Computed values

Q: What does HSE06 hybrid DFT give for the (010) surface plane of BaAg₅Ga₂ intermetallic in Immm, orthorhombic (7.5 Å thick film) (remark: doubtful: it includes the strain energy of another functional's geometry)?
A: The specific surface energy is 0.69 J m⁻².

Task: estimate the HSEsol result for P substituting for O (3-fold site) in orthorhombic CuGeO3 in Pmma (1 in 24) (remark: not the ground state).
Answer: largest single-site spin moment (m_max) 0.752 μ_B